Calculated properties

Calculations on neutral B at an interstitial site ($\mathrm{B_{i}}$) in Ta$_4$Nb$_2$C$_3$ in No. 156 (36-atom cell) with SCAN+rVV10 yield a density of states within about 0.4 eV of the Fermi level of 0.298 states/eV per atom. Experimentally, NiTiO3 (R-3) has an ordered moment of 2.2 μB (trigonal, for Ni, 4.2 K). With LDA+U, we obtain for ilmenite NiTiO$_3$ (remark: not the ground state) a largest spin moment on one atom of 1.669 μB.